[harmonic transition-state theory on RPBE//rev-vdW-DF2] cleavage of CH3CH2OH* into CH3CH2O* and H* on the (111) face of rhodium predosed with 2.5 Me-amd per square nanometre, 1.57 nm² cell, Me-amd: N,N'-dimethylacetamidinate: log10 of the site-normalized backward rate constant in s⁻¹ at unit coverages, 300 °C = 7.1